Calculated properties

HSE06 predicts that TaNbMn (Imma, no. 74) (remark: doubtful) has an isotropic shear modulus μ (Hill approximation) of 65.16 GPa, an aggregate Young's modulus Y (VRH) of 169.7 GPa, a Poisson's ratio (Hill) of 0.302, a speed of sound (longitudinal, polycrystalline) of 4.622 km/s, a transverse elastic wave velocity in the polycrystal of 2.461 km/s and an elastic-constant Debye temperature T$_{D}$ of 318.9 K.

MACE-MPA-0 (machine-learned potential) predicts that Pt$_{2}$NiAl (P4/mmm, no. 123) has an isotropic shear modulus μ (Hill approximation) of 90.49 GPa, an aggregate Young's modulus Y (VRH) of 237.6 GPa, an elastic stiffness coefficient c$_{11}$ of 312.0 GPa, an elastic stiffness coefficient c$_{12}$ of 170.0 GPa, an elastic stiffness coefficient c$_{13}$ of 169.5 GPa and an elastic stiffness coefficient c$_{33}$ of 266.0 GPa.